Calculated properties

[HSE06 + SOC] In₀.₃₁₂₅Al₀.₆₈₇₅N/Al₀.₃₇₅Ga₀.₆₂₅N heterojunction, coherently strained to (0001)-oriented ZnO (remark: the electron barrier from the first layer into the second missed its lab check): calculated Eg(first layer) = 3.193 eV
[HSE06 + SOC] Hg₀.₅Cd₀.₅Se₀.₆₈₇₅Te₀.₃₁₂₅/In₀.₈₇₅Ga₀.₁₂₅As heterojunction, coherently strained to (110)-oriented InAs₀.₉₃₇₅Sb₀.₀₆₂₅: calculated Eg(first layer) = 0.349 eV
[HSE06 + SOC] In₀.₃₇₅Ga₀.₆₂₅P₀.₃₁₂₅Sb₀.₆₈₇₅/Cd₀.₅Mg₀.₅Se₀.₆₈₇₅Te₀.₃₁₂₅ heterojunction, coherently strained to (110)-oriented InAs (remark: the hole barrier from the first layer into the second missed its lab check): calculated Eg(first layer) = 0.522 eV